DFT results

orthorhombic Ba₃GaGe₃ (Imm2) / DFT-r2SCAN / maximum phonon energy 28 meV
hexagonal Ru₇B₃ (P6₃mc) / DFT-r2SCAN / maximum phonon energy 81 meV
ε-Cu₃Sn (Pmmn) / PBEsol+SOC / maximum phonon energy 28 meV
tetragonal La₂ZrPd₉ (P4/mmm) / DFT-r2SCAN / maximum phonon energy 25 meV
antiperovskite Ni₃CdN / DFT-r2SCAN / maximum phonon energy 72 meV
ScGeSe (P4/nmm) / DFT-r2SCAN / maximum phonon energy 32 meV
hexagonal Pd₆Sn₂As (P6̄2m) / PBEsol+SOC / maximum phonon energy 32 meV
D023 HfAl₃ (I4/mmm) / PBEsol+SOC / maximum phonon energy 46 meV